{"compound": "CdMgSe₃Zn", "space_group": "P6₃mc", "system": "under 6 GPa pressure", "method": "TASK", "electron effective mass m* [m0]": 0.19}
{"compound": "Ge₂IrY", "space_group": "Cmcm", "method": "DFT-r2SCAN", "atomic volume [Å³ per atom]": 19.3}